First-principles data

## Sr$_2$SiGeS$_6$ (Fm$\bar{3}$m, no. 225)
HSE06 results
formation energy: -0.8 eV per atom

## Sb$_4$SiSe$_8$ (F$\bar{4}$3m, no. 216)
r2SCAN results
formation energy: -0.3 eV per atom

## beta-ZrSi, Zn$_\text{Si}$, sublattice concentration 1/12
r2SCAN+SOC results
density of states within about 0.4 eV of the Fermi level: 0.327 states/eV per atom

## Al$_5$Ti (Cmmm, no. 65), neutral V$_\text{Al}$ (site 1 of 3), 36-atom cell, Al-rich growth conditions
HSE06 results
remark: doubtful: it includes the strain energy of another functional's geometry
formation energy: 1.2 eV

## InPdPtLa (P$\bar{6}$m2, no. 187)
PBEsol results
bulk modulus: 105 GPa

## BiSnFe$_2$O$_6$ (R3, no. 146), Ir$_\text{Fe}$ (3-fold site), sublattice concentration 1/8
PBEsol results
remark: not the ground state
substitution energy: 1.5 eV

## InCaClBr$_2$ (110) (Cmcm, no. 63), 12.2 Å thick film
HISS results
remark: doubtful: it includes the strain energy of another functional's geometry
surface energy: 0.2 J/m²

## Co$_2$Fe$_3$Mn$_2$ (110) (C2/m, no. 12), 7.6 Å thick film
r2SCAN results
work function: 4.2 eV

## Mn$_2$BaPAs (I4mm, no. 107)
PBEsol+DMFT results
largest lasting moment of a d shell in the paramagnet: 1.797 μB
largest instantaneous moment of a d shell: 2.554 μB

## AlTi$_3$C$_2$ MAX phase, Sb$_\text{Ti}$ (3-fold site), sublattice concentration 1/24
r2SCAN results
substitution energy: 4.8 eV

## Pt$_2$MoSiGe$_2$ (Pmc2$_1$, no. 26)
PET-OMAD-S (machine-learned potential) results
remark: without LO-TO splitting
highest zone-center phonon: 391 cm⁻¹

## ScHf2N3 (P-3m1)
r2SCAN results
density of states within about 0.2 eV of the Fermi level: 0.243 states/eV per atom

## HgCdMg$_2$Te$_4$ (11$\bar{2}$0) (P3m1, no. 156), 6.9 Å thick film
HSE06 results
mean distance to the nearest neighbour: 2.757 Å
distance between the film's outermost nuclei: 5.027 Å
shortest distance between two atoms: 2.711 Å

## CuAgLa$_2$ (100) (Pmn2$_1$, no. 31), 4.7 Å thick film
HISS+SOC results
density of states within about 0.2 eV of the Fermi level: 0.857 states/eV per atom

## KMoPO5Cl (P4/nmm), (100) surface, 9.7 Å film
PBEsol results
largest spin moment on one atom: 0.461 μB

## Al, Ta$_\text{Al}$, doped with 6.25% tantalum
MN15-L results
density of states within about 0.4 eV of the Fermi level: 0.413 states/eV per atom

## Sc3Ir2Cu (Cmmm), neutral Ir vacancy, 24-atom cell, from the pure elements
r2SCAN+SOC results
remark: doubtful: it includes the strain energy of another functional's geometry
formation energy: 2.2 eV

## MoVNb$_2$ (110) (Fm$\bar{3}$m, no. 225), 8.9 Å thick film
r2SCAN results
surface energy: 2.5 J/m²

## GaNiCoHf (110) (F$\bar{4}$3m, no. 216), 8.5 Å thick film
r2SCAN+rVV10 results
density of states within about 0.2 eV of the Fermi level: 0.448 states/eV per atom
spin polarisation near the Fermi level: 7.83 %
largest spin moment on one atom: 1.454 μB

## Pd20Ag3Au (I4/mmm)
EAM (force field) results
bulk modulus: 177 GPa

## In$_4$Ag$_3$LiBa$_2$ (P$\bar{4}$m2, no. 115)
PET-OMat-S (machine-learned potential) results
volume: 28 Å³ per atom

## SnCdCu$_2$Te$_4$ (I$\bar{4}$2m, no. 121), Mn$_\text{Cu}$, doped with 25% manganese
r2SCAN results
remark: doubtful: the moment doesn't fit the electron count, so bands are partly filled on this k-mesh
net spin moment of the cell: 4.293 μB
largest spin moment on one atom: 4.407 μB

## Ta2VO6 (P42/mnm), Nb substituting for V, 1 in 4
HSE06 results
remark: not the ground state
theoretical widest gap near the Fermi level: 0.230 eV
theoretical gap between filled and empty levels: 0.000 eV
net spin moment of the cell: 8 μB
largest spin moment on one atom: 2.341 μB

## GaAu$_2$Y$_3$ (P4/mmm, no. 123)
r2SCAN+D3(BJ) results
density of states within about 0.4 eV of the Fermi level: 0.548 states/eV per atom

## YBa$_2$S$_3$ (P$\bar{3}$m1, no. 164)
PBEsol results
elastic constant C33: 105.4 GPa
elastic constant C44: 51.26 GPa
Poisson's ratio (Hill average): 0.261
longitudinal speed of sound in a polycrystal: 4.787 km/s
transverse speed of sound in a polycrystal: 2.723 km/s
elastic Debye temperature: 300.8 K

## Mg4HfZrFe2Rh8 (I4/mmm)
PBEsol+DMFT results
largest lasting moment of a d shell in the paramagnet: 2.986 μB
largest instantaneous moment of a d shell: 3.111 μB

## LaH2Cl (R-3m), sheet, 2 layers
HSE06+D3 results
height between the outermost atoms: 17.17 Å
mean spacing of the layers: 10.10 Å

## BeH$_2$ (I$\bar{4}$2d, no. 122), neutral V$_\text{H}$, 48-atom cell, Be-rich growth conditions
rev-vdW-DF2 results
remark: doubtful: it includes the strain energy of another functional's geometry
formation energy: 1.6 eV

## Pt8Al (I4/mmm), (100) surface, 12.4 Å film
SG4 results
remark: doubtful: it includes the strain energy of another functional's geometry
surface energy: 2.5 J/m²

## CaYSe2 (R-3m), Cl substituting for Se, 1 in 14
AM05 results
remark: doubtful: it includes the strain energy of another functional's geometry
substitution energy: 1.1 eV

## PdHfSb (Pnma, no. 62), Cd$_\text{Sb}$, sublattice concentration 1/8
r2SCAN results
substitution energy: 0.8 eV

## Te (P3$_1$21, no. 152), Be$_\text{Te}$, doped with 11.1% beryllium
r2SCAN results
mean distance from the doped site to its 2 nearest neighbours: 2.411 Å
change in volume per atom: -6.804 %